| formula | space group | system | theory | remark | result |
|---|---|---|---|---|---|
| (2×2)-O/Ru(0001) (0.25 ML, hcp hollow) | - | O atom (bonded to C, and to Ru of the surface) of intact adsorbed COS, adsorbate coverage of 0.99 per nm² | PBEsol ΔSCF on r²SCAN+rVV10 geometries | not checked against measurements; partly dissociated, with a bond stretched by over 18%; at best metastable, as a reacted form is lower | ΔBE(O 1s) vs. O bonded to C in COS(g) (adsorbate-free surface work function Φ added) -4.42 eV |
| m-HfO₂ | - | oxygen divacancy (V(O)–V(O)), charge 0, on the O site with 4 Hf at 2.14 to 2.25 Å, atom: O with 4 Hf at 2.11 to 2.29 Å, 2.5 Å from the defect | HSE06 ΔSCF on r²SCAN geometries | such values missed their lab check | O 1s XPS chemical shift vs. the equivalent site in the defect-free crystal 0.04 eV; O 1s core-level shift with respect to the site-averaged pristine bulk value 0.30 eV |
| SiO₂ on unstrained Si₀.₂₅Ge₀.₇₅(001) | - | O atom (bonded to 2 Si at 1.61 to 1.62 Å with an angle of 160°; at the interface) in a stack | PBEsol ΔSCF on HSE06 geometries | atoms' shifts narrowly missed their lab check; one small model of the interface; the alloy is an ordered stand-in | O 1s BE shift (reference: mean peak position inside the amorphous SiO₂ film) -1.12 eV; initial-state ΔBE(O 1s) vs. mean line in the a-SiO₂ interior -0.01 eV; final-state screening component of the O 1s XPS shift from the mean line in the bulk-like region of the amorphous SiO₂ -1.11 eV |
| amorphous multicomponent oxide with In, Ga and Zn cations in a mole ratio of 2:1:1 | - | O atom (neighbours Ga at 1.87 Å (which has 5 O), In at 2.06 Å (6 O), In at 2.10 Å (5 O)), non-defective cell, melt-quench realization 3 | r²SCAN ΔSCF | not checked against measurements; a learned potential made the glass | O 1s core-level shift (CLS) from the mean O binding energy in the pristine film -0.09 eV |
| Al2O3 on Al0.25Ga0.75N(0001) | - | O atom (bonded to 2 Al at 1.69 to 1.73 Å with an angle of 120°; 3.4 Å from the defect's centre; 4.9 Å into the amorphous Al2O3 from the interface at the Ga face (0001) of Al0.25Ga0.75N) at an O vacancy (charge 0; 3.9 Å into the amorphous Al2O3 from the interface at the N face (000-1) of Al0.25Ga0.75N) in a stack | PBEsol ΔSCF on HSE06 geometries | atoms' shifts narrowly missed their lab check; one small model of the interface; the glass has partly ordered | O 1s chemical shift relative to the same atom in the absence of the defect -0.03 eV; initial-state term of ΔE_B(O 1s) relative to the same atom in the defect-free model 0.03 eV; final-state term of ΔE_B(O 1s) relative to the same atom in the defect-free model -0.06 eV |
| low-density a-InGaZnO₄ (ρ = 4.75 g/cm³) | - | O atom (of a hydroxyl; neighbours Zn at 2.11 Å (which has 3 O), In at 2.16 Å (5 O), Ga at 2.28 Å (5 O); H at 0.965 Å; 0.97 Å from the defect) at interstitial H (charge -1; as a hydroxyl; nearest metals Zn at 2.6 Å, In at 2.7 Å, Ga at 2.7 Å, Zn at 2.8 Å and Ga at 2.9 Å) | r²SCAN ΔSCF | a learned potential made the glass; metals trap two of the electrons, and in HSE06 such forms are almost never as stable as charge +1; includes a lasting rearrangement of the glass; without the cell's charged background, about 0.2 eV higher per unit of positive charge | O 1s core-level shift (CLS) from the mean O binding energy in the pristine film 1.27 eV |
| argutite (GeO₂) | - | complex of a substitutional arsenic impurity at the germanium site and an interstitial hydrogen atom (As(Ge)–Hᵢ), charge 0, atom: O with 2 Ge at 1.82 to 1.84 Å and 1 As at 2.10 Å, 2.1 Å from the defect | r²SCAN ΔSCF | such values missed their lab check | O 1s BE shift vs. pristine crystal -0.80 eV; initial-state component of the oxygen 1s XPS chemical shift, referenced to the defect-free host -0.55 eV; final-state contribution to the O 1s core-level shift relative to the perfect crystal -0.25 eV |
| pristine p(2×2)-reconstructed Ge(100) with buckled dimers | - | O atom (bonded to H and C, and to Ge of the surface) of intact adsorbed EtOH, adsorbate coverage of 0.78 per nm² | HSE06 ΔSCF on r²SCAN+rVV10 geometries | not checked against measurements | core-level O 1s binding-energy shift (relative to O bonded to H and C in gaseous EtOH) 0.04 eV |
| bilayer of a-Al₂O₃ on top of a-In₃GaZn₂O₈ | - | O atom (bonded to 1 H at 0.98 Å, 1 Al at 2.01 Å and 1 In at 2.12 Å; bonded to the added H; 0.7 Å into the amorphous In3GaZn2O8 from the interface) at an O vacancy with added 2 H (charge +2; 2.0 Å into the amorphous In3GaZn2O8 from the interface) in a stack | PBEsol ΔSCF on HSE06 geometries | atoms' shifts narrowly missed their lab check; one small model of the interface; includes a wider rearrangement of the stack; the passivant doesn't stay bonded at the defect | O 1s XPS peak shift toward higher binding energy from the average position inside the amorphous In₃GaZn₂O₈ before the defect is introduced 1.34 eV; initial-state component of the O 1s binding-energy shift, referenced to the average peak position inside the pristine a-In₃GaZn₂O₈ 0.59 eV; core-hole relaxation contribution to the O 1s chemical shift vs. the defect-free a-In₃GaZn₂O₈ interior average 0.75 eV |
| amorphous InZnO_x (In/Zn = 1/1) | - | O atom (neighbours In at 2.15 Å (which has 5 O), In at 2.25 Å (6 O), In at 2.30 Å (5 O), In at 2.44 Å (6 O); 2.31 Å from the defect) at interstitial H (charge -1; as H on metal; nearest metals In at 1.7 Å, In at 1.9 Å, In at 2.7 Å, In at 2.8 Å and In at 3.4 Å) | r²SCAN ΔSCF | not checked against measurements; a learned potential made the glass; usually not the lowest form at this charge; without the cell's charged background, about 0.2 eV higher per unit of positive charge | O 1s core-level shift (CLS) from the mean O binding energy in the pristine film -0.19 eV |
| α-cristobalite SiO2(101) with 4.9 single silanols per nm² | - | O atom (in C7H12HfNO2; bonded to O and Hf) of the adsorbed product of the step O-Hf(C5H5)(NMe2)2* + H2O2 → O-Hf(C5H5)(NMe2)(OOH)* + HNMe2 (earlier: HfCp(NMe2)3 binds at O-H and loses NMe2 as HNMe2), coverage 0.61 per nm² | PBEsol ΔSCF on r²SCAN+rVV10 geometries | not checked against measurements; the product may have lower forms; less sure, as electrons probably drifted into a level that the hole pulls down | O 1s BE shift (ref. O bound to H and O in H₂O₂ gas) -3.11 eV |
| amorphous In-Ga-Zn oxide (In:Ga:Zn = 4:1:1) | - | O atom (neighbours Ga at 1.81 Å (which has 4 O), In at 2.18 Å (6 O), In at 2.20 Å (5 O); 2.52 Å from the defect) at an O vacancy (charge +2; the missing O was bonded to 3 In and 1 Ga; nearest metals In at 2.2 Å, Ga at 2.2 Å, In at 2.4 Å, In at 2.7 Å and Zn at 3.0 Å) | r²SCAN ΔSCF | not checked against measurements; a learned potential made the glass; includes a lasting rearrangement of the glass; without the cell's charged background, about 0.2 eV higher per unit of positive charge | O 1s core-level shift (CLS) from the mean O binding energy in the pristine film 0.28 eV |
| amorphous multicomponent oxide with In, Ga and Zn cations in a mole ratio of 2:2:1 | - | O atom (neighbours In at 2.12 Å (which has 5 O), In at 2.15 Å (5 O), In at 2.27 Å (6 O), In at 2.40 Å (5 O); 2.55 Å from the defect) at interstitial H (charge -1; as H on metal; nearest metals In at 1.9 Å, In at 2.0 Å, In at 2.8 Å, In at 3.1 Å and In at 3.4 Å) | HSE06 ΔSCF on r²SCAN geometries | not checked against measurements; a learned potential made the glass; usually not the lowest form at this charge; without the cell's charged background, about 0.2 eV higher per unit of positive charge | O 1s core-level shift (CLS) from the mean O binding energy in the pristine film -0.89 eV |
| amorphous Al₂O₃ layer between (001)-oriented TaN electrodes with an additional 4.8 oxygen atoms per square nanometre | - | O atom (bonded to 1 Al at 1.73 Å and 1 Ta at 1.85 Å with an angle of 129°; 1.9 Å into the amorphous Al2O3 from the electrode's outer plane) in a stack | LAK ΔSCF on r²SCAN geometries | atoms' shifts narrowly missed their lab check; one small model of the interface; the stack has a lower, rebuilt form; the shift's zero is unsure by a few tenths of an eV | O 1s BE shift (reference: mean peak position in amorphous Al₂O₃, 3–5.5 Å from the metal) -1.54 eV |
| ordered Hf₀.₅Zr₀.₅O₂ | Pc | complex of a substitutional silicon impurity at the hafnium site and an interstitial hydrogen atom (Si(Hf)–Hᵢ), polar orthorhombic phase, Hf and Zr in alternate (001) planes, charge +1, atom: O with 1 H at 0.98 Å, 1 Si at 1.81 Å, 1 Zr at 2.58 Å and 1 Hf at 2.64 Å, 1.0 Å from the defect | r²SCAN ΔSCF | such values missed their lab check | O 1s XPS chemical shift vs. the equivalent site in the defect-free crystal 2.10 eV; O 1s core-level shift with respect to the site-averaged pristine bulk value 1.88 eV; initial-state contribution to the O 1s core-level shift relative to the same site in the perfect crystal 1.35 eV; ΔE_B(O 1s) due to final-state effects (vs. the same site in the pristine host) 0.75 eV |
| amorphous Al₂O₃ on the (001) surface of bixbyite In₂O₃ | - | O atom (bonded to 2 Al at 1.77 to 1.90 Å and 1 In at 2.11 Å; 1.6 Å from the defect's centre; 0.7 Å into the amorphous Al2O3 from the interface) at an O vacancy (charge +2; 1.2 Å into the amorphous Al2O3 from the interface) in a stack | HSE06 ΔSCF | atoms' shifts narrowly missed their lab check; one small model of the interface; includes this model's interface dipole | core-level O 1s binding-energy shift (relative to the mean line inside the bixbyite In2O3 without the defect) 1.96 eV |
| amorphous multicomponent oxide with In, Ga and Zn cations in a mole ratio of 3:2:1 | - | O atom (of a hydroxyl; neighbours Ga at 2.02 Å (which has 5 O), Zn at 2.19 Å (5 O), In at 2.34 Å (4 O); H at 0.973 Å; 0.97 Å from the defect) at interstitial H (charge -1; as a hydroxyl; nearest metals Zn at 2.6 Å, Ga at 2.6 Å, In at 2.8 Å, Ga at 2.9 Å and Zn at 3.3 Å) | LAK ΔSCF on r²SCAN geometries | a learned potential made the glass; metals trap two of the electrons, and in HSE06 such forms are almost never as stable as charge +1; includes a lasting rearrangement of the glass; without the cell's charged background, about 0.2 eV higher per unit of positive charge | O 1s core-level shift (CLS) from the mean O binding energy in the pristine film 1.14 eV |
| α-SnO | P4/nmm | vacancy of O next to a vacancy of O, charge 0, atom: O with 4 Sn at 2.21 to 2.26 Å, 2.6 Å from the defect | PBEsol ΔSCF on r²SCAN geometries | such values missed their lab check | O 1s BE shift vs. pristine crystal -0.01 eV |
| bare NiAl(110) surface | - | O atom (bonded to H and C, and to Al of the surface) of intact adsorbed iPrOH, adsorbate coverage of 1.08 per nm² | PBEsol ΔSCF on r²SCAN+rVV10 geometries | not checked against measurements | core-level O 1s binding-energy shift (relative to O bonded to H and C in gaseous iPrOH, after adding the adsorbate-free surface's work function) -0.12 eV |
| amorphous multicomponent oxide with In, Ga and Zn cations in a mole ratio of 3:1:1 | - | O atom (of a hydroxyl; neighbours In at 2.20 Å (which has 6 O), In at 2.24 Å (6 O); H at 0.970 Å; 0.97 Å from the defect) at interstitial H (charge -1; as a hydroxyl; nearest metals In at 2.6 Å, In at 2.6 Å, In at 3.2 Å, Ga at 3.3 Å and Zn at 3.7 Å) | HSE06 ΔSCF on r²SCAN geometries | a learned potential made the glass; metals trap two of the electrons, and in HSE06 such forms are almost never as stable as charge +1; without the cell's charged background, about 0.2 eV higher per unit of positive charge | O 1s core-level shift (CLS) from the mean O binding energy in the pristine film 1.48 eV |
| amorphous In-Ga-Zn oxide (In:Ga:Zn = 1:3:6) | - | O atom (neighbours Zn at 1.90 Å (which has 3 O), Zn at 1.96 Å (4 O), Zn at 1.97 Å (4 O), Zn at 2.00 Å (4 O); 2.68 Å from the defect) at an O vacancy (charge +2; the missing O was bonded to 1 In and 2 Zn; nearest metals In at 2.1 Å, Zn at 2.3 Å, Zn at 3.0 Å, Ga at 3.3 Å and Zn at 3.4 Å) | HSE06 ΔSCF on r²SCAN geometries | not checked against measurements; a learned potential made the glass; without the cell's charged background, about 0.2 eV higher per unit of positive charge | O 1s core-level shift (CLS) from the mean O binding energy in the pristine film 0.48 eV |
| rhombohedral LaAlO₃ | R-3c | oxygen-site vacancy (V(O)), charge 0, atom: O with 2 Al at 1.90 to 1.92 Å and 4 La at 2.55 to 2.80 Å, 2.7 Å from the defect | PBEsol ΔSCF on r²SCAN geometries | such values missed their lab check | O 1s BE shift vs. pristine crystal 0.04 eV |
| amorphous multicomponent oxide with In, Ga and Zn cations in a mole ratio of 2:1:2 | - | O atom (of a hydroxyl; neighbours Ga at 2.02 Å (which has 5 O), Ga at 2.02 Å (5 O), Zn at 2.29 Å (5 O); H at 0.971 Å; 0.97 Å from the defect) at interstitial H (charge -1; as a hydroxyl; nearest metals Ga at 2.5 Å, Ga at 2.6 Å, Zn at 2.7 Å, Zn at 2.7 Å and Zn at 3.0 Å) | LAK ΔSCF on r²SCAN geometries | a learned potential made the glass; it may ionize in a larger cell; metals trap two of the electrons, and in HSE06 such forms are almost never as stable as charge +1; includes a lasting rearrangement of the glass; without the cell's charged background, about 0.2 eV higher per unit of positive charge | O 1s core-level shift (CLS) from the mean O binding energy in the pristine film 1.48 eV |
| clean Mo(110) | - | O atom (bonded to C and Si, and to Mo of the surface) of intact adsorbed SiMe3(OMe), adsorbate coverage of 0.89 per nm² | r²SCAN ΔSCF on r²SCAN+rVV10 geometries | not checked against measurements | core-level O 1s binding-energy shift (relative to O bonded to C and Si in gaseous SiMe3(OMe), after adding the adsorbate-free surface's work function) 0.12 eV; initial-state part of the O 1s shift (relative to O bonded to C and Si in gaseous SiMe3(OMe), after adding the adsorbate-free surface's work function) 2.68 eV; final-state (screening) part of the O 1s shift (relative to O bonded to C and Si in gaseous SiMe3(OMe), after adding the adsorbate-free surface's work function) -2.56 eV |